First-principles data

crystal & symmetry & functional & result \\
\hline
RbLuMgTe$_{3}$ & P2$_{1}$/m & r2SCAN+rVV10 & Mg–Te nearest-neighbor distance 2.71 angstrom; Lu–Te nearest-neighbor distance 2.97 angstrom; Rb–Te nearest-neighbor distance 3.62 angstrom \\
MnH2CPO6 & C2/m, No. 12 & r2SCAN+U & average Bader volume of Mn 10.3 Å³; average Bader volume of H 1.5 Å³; average Bader volume of C 4.9 Å³; average Bader volume of P 2.8 Å³; average Bader volume of O 15.7 Å³ \\
CuCr$_{5}$S$_{8}$ & F$\bar{4}$3m & r2SCAN & volume-normalised absorption cross-section of a small spherical particle in water over 400–700 nm 9.9 μm²/μm³; volume-normalised absorption cross-section of a small spherical particle in water over 700–1350 nm 5.0 μm²/μm³ \\
Na2ZnB6O11 & C2/c & r2SCAN & number of electrons in occupied 3d states per Zn atom 9.9; DOS-weighted average of E − E$_{VBM}$ over occupied Zn 3d states -3.94 eV; number of electrons in occupied 2p states per B atom 1.1; DOS-weighted average of E − E$_{VBM}$ over occupied B 2p states -5.05 eV; number of electrons in occupied 2p states per O atom 5.0; DOS-weighted average of E − E$_{VBM}$ over occupied O 2p states -3.02 eV \\
Tl$_{5}$BiF$_{8}$ & R$\bar{3}$m & r2SCAN & bismuth electric field gradient (V$_{zz}$) -4.28 ×10²¹ V/m²; η$_{Q}$(Bi) 0.00; Bi quadrupolar coupling magnitude 43.6 MHz; maximum bismuth nuclear quadrupole resonance (NQR) frequency 7.27 MHz \\
Y$_{3}$Pt$_{12}$Sb & P4/mmm & r2SCAN & bulk modulus B$_{0}$ 192 GPa \\
HoNi2Si2 & I4/mmm & r2SCAN & number of electrons in occupied 5d states per Ho atom 2.3; occupied Ho 5d band center relative to the Fermi level -3.01 eV; number of electrons in occupied 3d states per Ni atom 8.9; occupied Ni 3d band center relative to the Fermi level -2.38 eV; number of electrons in occupied 3p states per Si atom 3.1; occupied Si 3p band center relative to the Fermi level -3.73 eV \\
VCrCoIr & Pmmm & r2SCAN & interband contribution to ε$_{2}$ at 0.5 eV 61; interband contribution to ε$_{2}$ at 0.75 eV 51; interband contribution to ε$_{2}$ at 1 eV 49; interband contribution to ε$_{2}$ at 1.25 eV 49; interband contribution to ε$_{2}$ at 1.5 eV 46; interband contribution to ε$_{2}$ at 2 eV 36 \\
Cs3La2CeTe6 & C2/m & r2SCAN+rVV10 & VBM offset between the two spin channels 0.79 eV; fully spin-polarised energy range at the bottom of the conduction band 0.07 eV \\
Na$_{3}$LiPu$_{2}$S$_{6}$ & C2/m & r2SCAN & electron effective mass 13.00 m_e \\
Sr3BCNCl2 & Pnma & r2SCAN & number of electrons in occupied 3p states per Cl atom 5.8; DOS-weighted average of E − E$_{VBM}$ over occupied Cl 3p states -4.66 eV \\
Tl$_{2}$ZnCl$_{4}$ & P2$_{1}$/m & r2SCAN+rVV10 & theoretical energy gap 3.94 eV \\